As vacancy near the Al2O3/Ga-terminated GaAs(001) interface, 4.7 Å into the GaAs from interface 1, the upper cation-terminated (001) face of GaAs against Al2O3, at a site bonded to 4 Ga by HISS (remark: one site in one model; a metastable level in HSE06; the defect moves or rebonds away from this site; the same calculation in HSE06 missed its lab check) => Fermi level position above the GaAs VBM where the stable charge state changes between -1 and -2 1.30 eV, Fermi level position above the GaAs VBM where the stable charge state changes between -2 and -3 0.73 eV